Simulation summary

Q: What does transition-state theory on optB88-vdW//r2SCAN+rVV10 give for the reaction RuCp2 → C10H9Ru* + H* (by C-H scission; RuCp2 = bis(cyclopentadienyl)ruthenium) at a full inhibitor layer of 3-hexyne (bound by hexyne → C6H9* + ½ H2; 3.2 per nm²) on bare Ru(0001) (1.57 nm² cell, gas at 10 Pa) (remark: not checked against measurements; a higher saddle may lie on the way; the inhibitors move aside, over an unknown barrier; with estimated vibrations)?
A: The Arrhenius activation energy at 250 °C, relative to the adsorbed state is 2.89 eV, the log10 of the rate constant from the adsorbed state in s⁻¹ at 250 °C is -15.8, the log kb (base 10, backward reaction, s⁻¹) at 250 °C is 5.9 and the log10 of the reaction probability at 250 °C is -25.6.

Q: What does transition-state theory on rev-vdW-DF2//r2SCAN+rVV10 give for the etch step (*O)SiF3 + HBr(g) → *OH + SiBrF3(g) (HBr breaking the last Si-O back bond; once the site has reacted with 2 HF) on α-cristobalite SiO₂ cut along the (101) plane and hydroxylated to 4.9 Q³ Si–OH groups per nm² (1.63 nm² supercell) (remark: r2SCAN+rVV10 missed its lab check on barriers; a higher saddle may lie on the way; the saddle covers only a later part of the step)?
A: The base-10 logarithm of the reaction rate in s⁻¹ per unoccupied site, starting from the gaseous reactant at 1 Torr and 25 °C is -15.0, the base-10 logarithm of the reaction rate in s⁻¹ per unoccupied site, starting from the gaseous reactant at 1 Torr and 250 °C is -7.8, the base-10 logarithm of the reaction rate in s⁻¹ per unoccupied site, starting from the gaseous reactant at 1 Torr and 600 °C is -3.9, the log10(k/s⁻¹) for barrier crossing from the start of the reaction path at 25 °C is -9.5, the log10(k/s⁻¹) for barrier crossing from the start of the reaction path at 250 °C is 0.2 and the log10(k/s⁻¹) for barrier crossing from the start of the reaction path at 600 °C is 5.4.